{"compound": "Cu3Au-type VIr3", "method": "SevenNet-l3i5 (machine-learned potential)", "speed of sound (longitudinal, polycrystalline) [km/s]": 5.334, "aggregate shear-wave velocity VS [km/s]": 2.885, "Debye temperature ΘD from the average sound velocity [K]": 396.3}
{"compound": "Al7Mo", "space_group": "Pm-3, No. 200", "method": "EAM (force field)", "speed of sound (longitudinal, polycrystalline) [km/s]": 5.857, "aggregate shear-wave velocity VS [km/s]": 2.690, "Debye temperature ΘD from the average sound velocity [K]": 347.6}